Computed values

formula & symmetry & theory & result \\
\hline
NbCoAuZn & P4mm & r2SCAN meta-GGA & number of electrons in occupied 4d states per Nb atom 4.4; barycentre of the filled part of the Nb 4d band referenced to the Fermi energy -2.29 eV; number of electrons in occupied 3d states per Co atom 7.8; barycentre of the filled part of the Co 3d band referenced to the Fermi energy -2.37 eV; number of electrons in occupied 5d states per Au atom 9.7; barycentre of the filled part of the Au 5d band referenced to the Fermi energy -5.09 eV \\
La3Cu2Al3 & Cmcm & r2SCAN meta-GGA & number of electrons in occupied 3p states per Al atom 2.2; barycentre of the filled part of the Al 3p band referenced to the Fermi energy -1.86 eV \\
intermetallic Sr$_2$Pt$_3$Zn$_4$Ga & P$\bar{4}$m2 & r2SCAN meta-GGA & number of electrons in occupied 4p states per Ga atom 2.9; barycentre of the filled part of the Ga 4p band referenced to the Fermi energy -2.83 eV \\
intermetallic CrRh$_6$In$_5$ & Cmmm & r2SCAN meta-GGA & number of electrons in occupied 5p states per In atom 2.0; barycentre of the filled part of the In 5p band referenced to the Fermi energy -4.05 eV \\
AuRb$_6$I$_3$Cl$_2$ & C2/m & r2SCAN+rVV10 & number of electrons in occupied 3p states per Cl atom 5.8; occupied Cl 3p band centre relative to the VBM -1.76 eV \\
barium indium phosphide (Ba$_3$InP$_3$) & Pnma & r2SCAN+rVV10 & number of electrons in occupied 5p states per Ba atom 6.0; occupied Ba 5p band centre relative to the VBM -12.94 eV; number of electrons in occupied 5s states per In atom 1.1; occupied In 5s band centre relative to the VBM -5.91 eV; number of electrons in occupied 5p states per In atom 2.0; number of electrons in occupied 3p states per P atom 4.6 \\
intermetallic WFe$_2$Ni & I$\bar{4}$m2 & r2SCAN meta-GGA & number of electrons in occupied 5d states per W atom 5.1; barycentre of the filled part of the W 5d band referenced to the Fermi energy -3.28 eV; number of electrons in occupied 3d states per Fe atom 6.8; barycentre of the filled part of the Fe 3d band referenced to the Fermi energy -2.50 eV; number of electrons in occupied 3d states per Ni atom 8.8; barycentre of the filled part of the Ni 3d band referenced to the Fermi energy -2.41 eV \\
barium rhodium vanadium oxide (BaRhV$_2$O$_8$) & P$\bar{3}$ & r2SCAN meta-GGA & number of electrons in occupied 5p states per Ba atom 5.9; occupied Ba 5p band centre relative to the VBM -11.16 eV; number of electrons in occupied 4d states per Rh atom 6.8; occupied Rh 4d band centre relative to the VBM -3.39 eV; number of electrons in occupied 3d states per V atom 3.0; occupied V 3d band centre relative to the VBM -3.82 eV \\